ferroelectric orthorhombic hafnia, defect pair of an yttrium atom occupying a hafnium lattice site and an oxygen monovacancy (YHf–VO), lowest-energy configuration for each charge state
functional: HSE06
remark: the supercell may bias an open shell's anisotropy; not checked against measurements
hydrostatic strain-induced shift in formation energy for charge state q = 0 at ΔV/V = -1.5%: 85 meV
hydrostatic strain-induced shift in formation energy for charge state q = 0 at ΔV/V = +1.5%: -87 meV
change in defect formation energy at -2% biaxial strain in the (001) plane for charge state 0: 86 meV
change in defect formation energy at +2% biaxial strain in the (001) plane for charge state 0: -118 meV
formation energy relative to the unstrained crystal at -1% strain under [100] uniaxial stress, defect charge 0: 14 meV
formation energy relative to the unstrained crystal at +1% strain under [100] uniaxial stress, defect charge 0: -16 meV